First-principles data

## gaseous SbMe2(NiPr2)⁻, doublet, anion of: (diisopropylamido)dimethylantimony
ωB97X-D3(BJ) results
remark: the ion is at best metastable
shortest Sb-C distance (center to ligand): 2.163 Å
longest Sb-C distance (center to ligand): 2.251 Å
Sb-N distance: 2.433 Å
C-Sb-C angle: 87 degrees
smallest C-Sb-N angle: 81 degrees
largest C-Sb-N angle: 135 degrees